Calculated properties

According to DFT-r2SCAN, Be on Ga's site next to In on Ga's site in wurtzite GaN (P63mc) (charge -1) has a Bader charge of N (one atom 1.1 Å from the defect's centre) of -1.71 e, a Bader charge of N (mean over 2 atoms 2.4 Å from the defect's centre) of -1.72 e, a Bader charge of N (mean over 2 atoms 2.7 Å from the defect's centre) of -1.61 e, a Bader charge of Ga (one atom 2.8 Å from the defect's centre) of 1.60 e, a Bader charge of N (one atom 3.2 Å from the defect's centre) of -1.73 e and a Bader charge of Ga (mean over 2 atoms 3.5 Å from the defect's centre) of 1.60 e.
At the r2SCAN+rVV10 level, a short-circuited Fe(001)/KNbO$_3$(001)/Fe(001) capacitor with a tetragonal P4mm film (17 cation planes thick, ending in NbO2, bcc Fe strained to fit the film, abrupt single-domain model, at the interface that the polarization points away from) (remark: not checked against measurements) shows a distance from the film's outermost cations to the electrode's first plane of 2.02 Å, a buckling of the electrode's first plane of 0.00 Å, a Bader charge of the nearer half of the electrode of 2.06 e/nm², a mean magnetic moment in the electrode's first plane of 2.86 μB, a mean Bader charge of the film's outermost O of -1.23 e and a greatest height of the film's O beyond its outermost cations of 0.07 Å.
At the BEEF-vdW on rev-vdW-DF2 geometries level, an ordered monolayer of the alcohol C18H38O (R-OH → RO* + H*, R = octadecyl, H* on a surface anion) on bare rutile SnO$_2$(110) (molecular coverage 2.33 nm⁻², 1 per periodic cell) (remark: this kind of calculation missed its lab check; sensitive to the slab's thickness; such changes were mostly too negative) shows a change in work function on coating (the step in the vacuum level, with no band bending) of -1.18 eV.
According to r2SCAN+rVV10, the reaction Co* + 2 F* + 2 Hacac(g) → Co vacancy + Co(acac)2(g) + 2 HF(g) at a top Co atom (originally bonded to 5 F) on CoF$_2$(110) surface (periodic surface cell, 1.25 nm² in area) (remark: this method missed its lab check on which materials etch; another spin state is close in energy) has an overall reaction energy per atom removed of 2.86 eV.
At the PW6B95-D3(BJ)//ωB97X-D3(BJ) level, the product complex of the gas-phase ligand exchange Ni(acac)2 + SiH2I2 → Ni(acac)I + SiH2IOC(CH3)(CHC(CH3)(O)) (triplet; acac: acetylacetonate) (remark: not checked against measurements; a ground state's spin is unsure) shows an enthalpy at 298 K relative to the separated reactants of -96.9 kJ/mol.
At the r2SCAN with HSE06 band edges level, interstitial Ar in ordered In$_{0.5}$Al$_{0.5}$P (P$\bar{4}$m2, #115) (growth conditions chosen to minimise the dopant's formation energy, Ar chemical potential 0 eV referenced to the element) (remark: a lower state may be missing; not checked against measurements) shows a formation energy with Fermi level at valence band top (charge +2) of 3.59 eV, a formation energy with Fermi level at valence band top (charge +1) of 4.21 eV, a formation energy with Fermi level at valence band top (charge 0) of 4.71 eV and a formation energy with Fermi level in mid gap of 4.71 eV.
According to r2SCAN+rVV10, the reaction O-Ta(NtBu)(NMe2)2* + NH3 → O-Ta(NtBu)(NH2)(NMe2)* + HNMe2 (co-reactant's ligand exchange; following O-H* + Ta(NtBu)(NMe2)3 → O-Ta(NtBu)(NMe2)2* + HNMe2; the grafted Ta is bonded to one O of the surface) on hydroxylated α-cristobalite SiO$_2$(101) (single silanols, 4.9 OH/nm²) (simulation box cross-sectional area: 1.63 nm2) has a length of the new Ta-N bond in the product of 1.98 Å.
At the rev-vdW-DF2 level, atomic H on the Si/Ti-terminated C54-TiSi2(131) surface (Miller indices for a < b < c, hydrogen at 1.4 atoms/nm², most favourable site) (remark: this method missed its lab check on pure metals) shows an adsorption energy (H taken from gaseous ½ H2, negative if exothermic) of -0.28 eV.
At the DFT-r2SCAN level, polar orthorhombic (Pca21) HfO2 with N on 3.12% of the anion sites and compensating vacancies on 1.56% of the O sites ((111) film at -2% biaxial strain, Hf32O61N2 cell, uniform polarization reversal through the tetragonal structure) (remark: the same calculation in r2SCAN+rVV10 missed its lab check; the tetragonal structure is distorted; real films switch at far lower fields) shows an intrinsic coercive field from the path's steepest slope (forward) of 13.5 MV/cm and an intrinsic coercive field from the path's steepest slope (backward) of 8.8 MV/cm.
At the rev-vdW-DF2 level, the surface step NH$_3$* + F* → NH$_2$* + HF* on the Co/Si-terminated (110) face of CoSi$_2$ (remark: this method missed its lab check) shows an activation barrier from the separately adsorbed reactants of 1.42 eV.
According to r2SCAN+rVV10, the reaction H2O(g) → OH* + H* (dissociative adsorption) at the two atoms of one dimer (bare Ge and bare Ge) on chlorine-passivated (2×1) reconstruction of the germanium (001) surface, outside the reaction site (slab model with a 2.56 nm² lateral cell) (remark: this method missed its lab check on barriers) has an activation barrier (from the adsorbed state) of 1.13 eV, a transition-state energy (relative to the separated reactants) of -0.04 eV and a reverse barrier of 1.39 eV.
According to DFT (LDA), anatase-phase TiO$_2$ with 1 Ti replaced by W and 2 O replaced by N in a cell of 16 formula units (lowest-energy configuration found, zero stress, SG Pm, ideal anatase axes a ≤ b, single-domain, 0 K, strain held fixed) (remark: the same calculation in r2SCAN+rVV10 missed its lab check) has a permittivity between fields of ±1 MV/cm (along b) of 56.8, a polarization induced by 1 MV/cm (along b, in the stiffer sense) of 4.93 μC/cm², an energy density stored at 1 MV/cm (along b, in the stiffer sense) of 2.46 J/cm³, a polarization induced by 1 MV/cm (along b, in the softer sense) of 4.96 μC/cm² and an energy density stored at 1 MV/cm (along b, in the softer sense) of 2.48 J/cm³.
At the DFT-HSE06 level, Zn on Y's site in cubic Y2O3 (Ia-3) (on the Y site with 6 O neighbours at a mean 2.28 Å, net spin 1 μB at charge 0 and 0 μB at charge -1) (remark: the same atoms are lower as another defect; the host also self-traps holes; such energies were too low in their lab check) shows a vertical emission energy if radiative (hole capture at charge -1) of 0.10 eV and a vertical photoionization energy (hole release from charge 0) of 2.31 eV.
At the harmonic transition-state theory on optB88-vdW//rev-vdW-DF2 level, the reaction Al(N(CH3)2)2(Me-amd)* → Al(N(CH3)2)2* + Me-amd* on Al/Cu-terminated θ-CuAl2(101) (Me-amd: N,N'-dimethylacetamidinate) (remark: the same calculation in rev-vdW-DF2 missed its lab check on barriers; the surface itself rearranges) shows a log10 of the forward rate constant in s⁻¹ (200 °C) of 8.2, a log10 of the forward rate constant in s⁻¹ (300 °C) of 9.3, a log10 of the forward rate constant in s⁻¹ (400 °C) of 10.1, a log10 of the backward rate constant in s⁻¹ (300 °C, per site at unit coverages) of 10.6 and a log10 of the reaction probability per collision from the gas (300 °C) of 0.0.
According to HSE06 on r2SCAN geometries, an O atom (bonded to 3 Ga; to 3 Ga and 1 Zn without the defect; 2.23 Å from the defect) at an O vacancy (charge 0; the missing O was bonded to 3 In and 1 Ga; nearest metals In at 1.7 Å, In at 2.3 Å, Ga at 2.5 Å, Ga at 2.8 Å and In at 2.8 Å) in amorphous In-Ga-Zn oxide (In:Ga:Zn = 2:3:1) (remark: such values missed their lab check; a learned potential made the glass; the sign means little, as η is near 1) has a quadrupole coupling C_Q of ¹⁷O of 5.31 MHz.
According to r2SCAN ΔSCF on r2SCAN+rVV10 geometries, a surface Ta atom (bonded to 3 N, and to O of the adsorbate; 0.1 Å above the adsorbate-free surface's top heavy atom) beside adsorbed atomic O on clean (100) facet of the cubic polymorph of TaN (distorted structure) (areal coverage of 0.65 per square nanometer) (remark: its lab check passed, but had no case like this; the thin slab distorts; the surface is metastable, as it has a lower form; a lower magnetic state wasn't used; the slab is probably too thin, so it may be 0.4 eV off; its calibration, in a metal, may not carry over; a bond of the surface opens) has a core-level Ta 4f7/2 binding energy (from the Fermi level, calibrated to one measured line) of 24.26 eV.